DFT results

Calculations on the (010) face of nickel zinc sulfide NiZnS4 (P21/c) (film thickness 8.6 Å) with LDA yield a work function of 4.94 eV.
With GGA-PBEsol, we obtain for the (10-10) face of manganese palladium germanide MnPdGe (P-62m) (film thickness 10.2 Å) a work function of 4.56 eV.
Calculations on P substituting for Se in a sheet of HfSe2 (under -0.8% of biaxial strain in its plane, 4.17% P) with GGA-PBEsol yield a work function of 5.93 eV.
With GGA-PBE, we obtain for rock-salt YAs (001) (Fm-3m) (film thickness 8.7 Å) (remark: doubtful) a work function of 3.71 eV.